the gas-phase dissociation PMe2(SiMe3) → PMe(SiMe3) + CH3 | PBE0-D3(BJ)//ωB97X-D3(BJ) (remark: not checked against measurements) | bond dissociation energy at 0 K 2.97 eV
the reaction Sc(acac)3(g) + SiH3CH3(g) → ScSi(s) + 9/4 CH3C(O)CHCCH2(g) + 15/4 CO(g) + 19/4 H2(g) + CH4(g), acac: acetylacetonate | optB88-vdW//rev-vdW-DF2 (remark: this method missed its lab check, putting depositions too far uphill) | electronic reaction energy 14.46 eV | reaction free energy with each gas at 1 bar (200 °C) 6.34 eV | reaction free energy with each gas at 1 bar (300 °C) 4.91 eV | reaction free energy with each gas at 1 bar (400 °C) 3.47 eV
Si0.5Ge0.5(100)-2×1:H (one per dimer atom) + O (6.5 per nm²), recoil ejection of O from the surface, kick along the outward normal to the O atom, which has 2 O-Si bonds to the surface and lies 1.21 Å below the highest atom, 1.22 nm² cell at 0 K, one trajectory after a recoil of 12.02 eV | r2SCAN molecular dynamics | gain in potential energy (at 71.88 fs) 9.21 eV | gain in potential energy (at 99.82 fs) 9.98 eV
saddle point for breaking the In-N bond of the InF2(H2O)-NHIn(OH)2(H2O) cluster (InN model) by the OH⁻ anion in water, 3 further explicit waters, etchant at 1 mol/L, hydrolysis; at this point: In-N breaks | ωB97M-V/SMD//B3LYP-D4 | In-N Wiberg bond order (bond to the leaving group) 0.08 | intrinsic atomic orbital charge on the central In 1.58 e | intrinsic atomic orbital charge on the leaving N -1.03 e
amorphous InZnO_x (In/Zn = 1/5), O atom (bonded to 4 Zn; 3.19 Å from the defect) at an O vacancy (charge +2; the missing O was bonded to 4 Zn; nearest metals Zn at 2.2 Å, Zn at 2.2 Å, Zn at 2.3 Å, Zn at 2.6 Å and In at 2.9 Å) | r2SCAN (remark: not checked against measurements; a learned potential made the glass; without the cell's charged background, about 0.2 eV higher per unit of positive charge; with the core hole its sign may differ) | initial-state O 1s binding-energy shift (relative to its element's mean in the defect-free film) 0.45 eV | initial-state O 1s binding-energy shift (relative to the same atom without the defect) 0.17 eV
amorphous GaZnO_x (Ga/Zn = 5/1), O atom (bonded to 3 Ga; 2.50 Å from the defect) at interstitial H (charge -1; as H on metal; nearest metals Ga at 1.6 Å, Ga at 2.3 Å, Ga at 2.6 Å, Ga at 3.0 Å and Ga at 3.2 Å) | r2SCAN (remark: such values missed their lab check; a learned potential made the glass; usually not the lowest form at this charge) | quadrupole coupling C_Q of ¹⁷O 6.05 MHz | field-gradient asymmetry η 0.45
initially clean InP(110) after adsorption of 5.4 I atoms per nm², reaction I(g) → I(surface), 1.47 nm² cell | r2SCAN+rVV10 (remark: this method missed its lab check on metals; a rebuilt layer, which a real surface needn't reach) | mean reaction energy (from zero up to this coverage) -2.44 eV
wurtzite-type Al0.67Sc0.33N(0001) capacitor with Rh-terminated RhAl(001) electrodes at zero bias, 8 cation planes thick, ordered alloy with zigzag chains of the rarer cation, CsCl-type RhAl strained to fit the film, abrupt single-domain model, polarized from bottom to top, with one N moved from the film's outermost layer into the electrode at the bottom interface, one per 83 Å², neutral cell, planes counted from the interface that the polarization points away from | r2SCAN+rVV10 (remark: not checked against measurements; the electrode is strained by up to 5.3%) | density of states at the Fermi level in cation plane 7 0.014 per eV per cation | density of states at the Fermi level in cation plane 8 0.037 per eV per cation
w-AlN, N-site O complexed with Al-site Si (ON–SiAl), charge -1, spin 1/2, about Cs symmetry, nucleus: N with 3 Al at 1.88 to 1.91 Å and 1 Si at 1.96 Å, 1.96 Å from the atom with the most spin, mean of 2 alike | HSE06 | net p spin on the atom (in its PAW sphere) 0.025 electrons
bare Ir(111), Cl atom (bonded to Ta, and to Ir of the surface; one of 4 alike) of intact adsorbed TaCl5, coverage 0.98 per nm² | r2SCAN ΔSCF on r2SCAN+rVV10 geometries (remark: not checked against measurements) | core-level Cl 2p3/2 binding-energy shift (relative to Cl bonded to Ta in gaseous TaCl5, a mean over 5 such atoms, after adding the adsorbate-free surface's work function) -2.19 eV | initial-state part of the Cl 2p3/2 shift (relative to Cl bonded to Ta in gaseous TaCl5, a mean over 5 such atoms, after adding the adsorbate-free surface's work function) 0.42 eV | final-state (screening) part of the Cl 2p3/2 shift (relative to Cl bonded to Ta in gaseous TaCl5, a mean over 5 such atoms, after adding the adsorbate-free surface's work function) -2.61 eV
hydroxylated rutile-SnO2(110) carrying 4.7 terminal OH nm⁻² and 4.7 bridging OH nm⁻², reaction O-H* + O-SnMe3* → (O)2SnMe2* + CH4 (later ligand exchange; following O-H* + SnMe4 → O-SnMe3* + CH4; the grafted Sn is bonded to one O of the surface), 1.29 nm² cell | transition-state theory on r2SCAN+rVV10 (remark: this method missed its lab check on barriers; sensitive to the slab's thickness) | log10 of the rate constant of crossing the barrier in s⁻¹ (100 °C) -1.3 | log10 of the rate constant of crossing the barrier in s⁻¹ (200 °C) 1.5 | log10 of the rate constant of crossing the barrier in s⁻¹ (300 °C) 3.4 | log10 of the rate constant of crossing the barrier in s⁻¹ (400 °C) 4.8
(101) surface of α-cristobalite SiO2 with a single-silanol density of 4.9 nm⁻², adsorbed product of the step O-W(NtBu)2(NMe2)* + O3 → O-W(NtBu)2(NMeCH2-OOOH)* (earlier: W(NtBu)2(NMe2)2 binds at O-H and loses NMe2 as HNMe2), coverage 0.61 per nm² | r2SCAN on r2SCAN+rVV10 geometries (remark: the product may have lower forms) | shift of the vacuum level by the adsorbate (relative to the adsorbate-free surface) -0.64 eV
amorphous In-Ga-Zn-O (In:Ga:Zn = 1:1:4), Zn atom (bonded to 4 O and 1 H; to 4 O without the defect; 1.71 Å from the defect) at an O vacancy with one H 3.0 Å away (charge -1; as H on metal; the missing O was bonded to 1 In and 2 Zn; the metals nearest to the vacant site are In at 1.5 Å, Zn at 1.7 Å, Zn at 2.6 Å, Ga at 3.1 Å and Zn at 3.1 Å) | r2SCAN (remark: not checked against measurements; a learned potential made the glass; metals trap two of the electrons, and in HSE06 such forms are almost never as stable as charge +1; without the cell's charged background, about 0.2 eV higher per unit of positive charge; with the core hole its sign may differ) | initial-state Zn 1s binding-energy shift (relative to its element's mean in the defect-free film) 0.07 eV | initial-state Zn 1s binding-energy shift (relative to the same atom without the defect) -0.23 eV
alpha-Al2O3 (R-3c), P interstitial defect (P_i), charge -1 | r2SCAN | distance from P to O (the nearest O) 1.63 Å | stretching force constant between P and O (the nearest O) 27.7 eV/Å² | distance from P to Al (the nearest Al) 2.10 Å | stretching force constant between P and Al (the nearest Al) 20.7 eV/Å² | distance from P to Al (the 2nd to 3rd nearest Al) 2.21 Å | stretching force constant between P and Al (the 2nd to 3rd nearest Al) 12.3 eV/Å²
surface reaction MoP(PF3)4(ads) → Mo(PF3)4(ads) + P(ads) on the Mo/N-terminated (001) plane of β-Mo2N | optB88-vdW//rev-vdW-DF2 (remark: the same calculation in rev-vdW-DF2 missed its lab check; a pose with a barely broken bond is lower; only an estimate, as no saddle converged) | activation barrier from the adsorbed reactant 0.06 eV
near-interface Ga dangling bond with three As back-bonds at HfO2/GaAs(110), 1.0 Å into the GaAs from interface 1, the upper (110) face of GaAs against HfO2, total charge 0, reaction: Ga• + H2O → Ga-OH + H | HSE06 (remark: one path at one site in one model; the released atom ends up bonded, not free; may include a change elsewhere in the stack; not checked against measurements) | reverse barrier 1.23 eV